- BAl2N3 in Cmc21: DFT (r2SCAN) density 3.390 g/cm³, mean nearest-neighbor separation 1.694 Å, a 8.845 Å, cell length b 5.085 Å, c lattice constant 4.653 Å, average B-site bond length (4 nearest neighbors) 1.610 Å
- MoAgPt in I4mm: DFT (r2SCAN) phonon-limited in-plane resistivity ρ_ab at 300 K 21.85 μΩ cm, c-axis electron-phonon resistivity at 300 K 24.22 μΩ cm, e-ph coupling constant 0.690, conduction-electron mean free path at 300 K 6.443 nm
- ordered AlAs0.75Sb0.25 in Pmm2: r2SCAN+rVV10 m_h* (harmonic average over directions) 0.358 mₑ
- AuAgInSn3 in Pmm2: PET-MAD-S 1.6 (machine-learned potential) max. Γ phonon freq. (computed cell) 139.9 1/cm, energy relative to the composition-weighted average of AuAgIn4 and AuAgSn4 in their P4/mmm forms -5.102 meV/atom